Computed values

Q: What does optB88-vdW on rev-vdW-DF2 geometries give for an ordered monolayer of the carboxylic acid C19H38O2 (R-COOH → RCOO* + H*, R = octadecyl, H* on a surface anion) on uncoated rutile-phase TiO₂(110) (5.23 molecules/nm², 2 per cell) (remark: not checked against measurements; sensitive to the slab's thickness; not every molecule is bonded to the surface; protons moved, so the layer isn't quite the equation's product)?
A: The reaction energy per molecule relative to the uncoated surface and gas-phase molecules (negative = favorable) is -3.54 eV.

Task: estimate the r2SCAN+rVV10 on rev-vdW-DF2 geometries result for an ordered monolayer of the thiol C4H10S (R-SH → RS* + ½ H2, R = butyl) on bare Re(0001) surface (4.36 molecules/nm², 2 per cell) (remark: not checked against measurements).
Answer: reaction energy per molecule relative to the uncoated surface and gas-phase molecules (negative = favorable) -2.45 eV and φ (uncoated substrate) 5.17 eV

Q: What does BEEF-vdW on rev-vdW-DF2 geometries give for an ordered monolayer of the alkyne C6H10 (R-C≡CH → RCC* + ½ H2, R = butyl) on bare RuAl(110) (3.19 molecules per nm², 2 per cell) (remark: not checked against measurements; r2SCAN+rVV10's magnetism here may be an artefact)?
A: The reaction energy per molecule relative to the uncoated surface and gas-phase molecules (negative = favorable) is -1.80 eV and the φ (uncoated substrate) is 4.91 eV.

Q: What does rev-vdW-DF2 give for an ordered monolayer of the carboxylic acid C11H5F17O2 (R-COOH → RCOO* + H*, R = 1H,1H,2H,2H-perfluorodecyl, H* on a surface anion) on clean MgO(100) surface (2.84 molecules/nm², 1 per cell) (remark: not checked against measurements)?
A: The reaction energy per molecule relative to the uncoated surface and gas-phase molecules (negative = favorable) is -1.98 eV and the areal reaction energy ΔE/A (uncoated surface and gas as reference, ΔE < 0 favorable) is -5.6 eV/nm².

Task: estimate the r2SCAN+rVV10 on rev-vdW-DF2 geometries result for an ordered monolayer of the carboxylic acid C13H23F3O2 (R-COOH → RCOO* + ½ H2, R = 12,12,12-trifluorododecyl) on bare Ir(111) surface (3.93 molecules/nm², 1 per cell) (remark: not checked against measurements; a thicker slab probably binds a little more strongly).
Answer: reaction energy per molecule relative to the uncoated surface and gas-phase molecules (negative = favorable) -1.94 eV

Task: estimate the r2SCAN+rVV10 on rev-vdW-DF2 geometries result for an ordered monolayer of the alcohol C12H26O (R-OH → RO* + ½ H2, R = dodecyl) on bare Rh(111) surface (4.02 molecules/nm², 1 per cell) (remark: not checked against measurements).
Answer: reaction energy per molecule relative to the uncoated surface and gas-phase molecules (negative = favorable) -1.46 eV and φ (uncoated substrate) 5.24 eV

Task: estimate the r2SCAN+rVV10 on rev-vdW-DF2 geometries result for an ordered monolayer of the carboxylic acid C3H6O2 (R-COOH → RCOO* + H*, R = ethyl, H* on a surface anion) on uncoated rutile-phase SnO₂(110) (4.66 molecules/nm², 2 per cell) (remark: not checked against measurements; sensitive to the slab's thickness; not every molecule is bonded to the surface; protons moved, so the layer isn't quite the equation's product).
Answer: reaction energy per molecule relative to the uncoated surface and gas-phase molecules (negative = favorable) -2.17 eV

Q: What does r2SCAN+rVV10 on rev-vdW-DF2 geometries give for an ordered monolayer of the thiol C12H26S (R-SH → RS* + ½ H2, R = dodecyl) on bare Co(0001) surface (5.44 molecules/nm², 2 per cell) (remark: not checked against measurements)?
A: The reaction energy per molecule relative to the uncoated surface and gas-phase molecules (negative = favorable) is -2.72 eV and the φ (uncoated substrate) is 5.12 eV.

Q: What does r2SCAN+rVV10 on rev-vdW-DF2 geometries give for an ordered monolayer of the amine C6H7N (R-NH2 → RNH2*, R = phenyl) on pristine m-ZrO₂(001) (3.73 molecules/nm², 1 per cell) (remark: not checked against measurements; the surface may rebuild to a lower form)?
A: The reaction energy per molecule relative to the uncoated surface and gas-phase molecules (negative = favorable) is -1.70 eV.

Q: What does r2SCAN+rVV10 on rev-vdW-DF2 geometries give for an ordered monolayer of the sulfonic acid C6H6O3S (R-SO3H → RSO3* + H*, R = phenyl, H* on a surface anion) on wurtzite ZnO, clean (101̄0) surface (2.98 molecules/nm², 1 per cell) (remark: not checked against measurements)?
A: The reaction energy per molecule relative to the uncoated surface and gas-phase molecules (negative = favorable) is -3.23 eV.

Q: What does r2SCAN+rVV10 on rev-vdW-DF2 geometries give for an ordered monolayer of the phosphonic acid C8H19O3P (R-PO(OH)2 → RPO3H* + ½ H2, R = octyl) on bare Al(111) surface (4.15 molecules/nm², 2 per cell) (remark: not checked against measurements; a thicker slab binds a little more weakly)?
A: The reaction energy per molecule relative to the uncoated surface and gas-phase molecules (negative = favorable) is -3.06 eV.

Q: What does rev-vdW-DF2 give for an ordered monolayer of the carboxylic acid C5H10O2 (R-COOH → RCOO* + H*, R = butyl, H* on a surface anion) on clean β-Ga₂O₃(010) slab (1.46 molecules/nm², 1 per cell) (remark: not checked against measurements; the uncoated surface has a lower, rebuilt form)?
A: The reaction energy per molecule relative to the uncoated surface and gas-phase molecules (negative = favorable) is -3.38 eV and the areal reaction energy ΔE/A (uncoated surface and gas as reference, ΔE < 0 favorable) is -4.9 eV/nm².